Simulation summary

Pt2HfAl (No. 194)
functional: anisotropic Eliashberg theory in PBEsol
T_c (aniso. Eliashberg): 0.0 K

Mg2RhH6 (No. 225)
functional: DFT (r2SCAN)
lowest optical phonon frequency at Γ: -156 cm⁻¹
maximum zone-center phonon frequency without the nonanalytic correction: 1824 cm⁻¹

beta-Ca2SiO4 (P21/c)
functional: DFT (r2SCAN)
static relative permittivity: 12.0

Th2TlSb (No. 166)
functional: DFT-LDA
density: 10.62 g/cm^3
D(E_F): 0.39 per eV per atom

CoAl3O6 (No. 146)
functional: DFT (r2SCAN)
density: 4.60 g/cm^3
energy relative to competing phases: 24 meV per atom
cohesive energy per atom: 6.04 eV atom⁻¹

Sr2HfZrO6 (P21/c)
functional: HSE06, of the electrons alone, at long wavelengths
refractive index n: 1.986
birefringence Δn: 0.008

TiH3 (titanium trihydride) (No. 225)
functional: DFT (r2SCAN)
formation energy per atom: -0.18 eV atom⁻¹

Al3SiCN3 (No. 31)
functional: r2SCAN+D4
formation energy per atom: -1.32 eV atom⁻¹

ZnC2N4H2 (No. 14)
functional: r2SCAN+rVV10
calculated smallest valence-to-conduction band separation at the same k-point: 3.66 eV

LaBiI2F (No. 164)
functional: DFT (r2SCAN)
calculated smallest valence-to-conduction band separation at the same k-point: 0.28 eV

BaCa2I6 (P-31m)
functional: hybrid DFT (HSE06)
calculated bandgap energy: 4.86 eV

UOCl4 (No. 87)
functional: r2SCAN+D4
calculated Kane energy E_P of the lowest direct interband transition: 0.00 eV